Simulation summary

SrInAlO4 (R3m) by GGA-PBEsol => volume 13.3 Å³/atom
In4P2NSb (Cm) by r2SCAN meta-GGA => volume 24.7 Å³/atom
GeBi3SbTe7 (P3m1) by DFT-LDA (remark: doubtful: the gap is so narrow that the bands may be inverted) => mean electron effective mass 0.11 m_e
W2Mo2SeTe7 (P3m1) by rev-vdW-DF2 => lattice constant a 3.504 Å, lattice constant c 27.94 Å, density 8.562 g/cm³, mean distance to the nearest neighbour 2.704 Å
WMoO6, two-dimensional crystal, +3% equibiaxial in-plane strain by r2SCAN meta-GGA (remark: doubtful) => electron affinity 7.07 eV
Ba2ZrTiO6 (Fm-3m), uniaxial [110] strain of +1.5% by PBE0+D3(BJ) => calculated smallest direct gap 4.584 eV
SmH3O3 (P63/m) by GGA-PBE => largest spin moment on one atom 4.959 μB
Li3AgC2O6 (C2/m), P = 12 GPa by GGA-PBE (remark: doubtful) => mean electron effective mass 1.05 m_e
MgZn2S2Se (Imm2) by GGA-PBEsol => transverse speed of sound in a polycrystal 2.567 km/s, elastic Debye temperature 309.1 K
La10Ge3Si3 (P-62m) by MACE-MPA-0 (machine-learned potential) (remark: without LO-TO splitting) => highest zone-center phonon frequency 219 cm-1
SnO, sheet, +2% uniaxial strain in its plane, at right angles to a shortest lattice vector by GGA-PBEsol => hole mass (harmonic mean over directions) 0.927 m_e, energy relative to the unstrained cell -0.059 meV/atom, uniaxial stress, positive in tension 0.122 N/m
WMo2S4Se2 (Cm), uniaxial [010] strain of +1.5% by PBE+D3(BJ) => calculated smallest direct gap 1.243 eV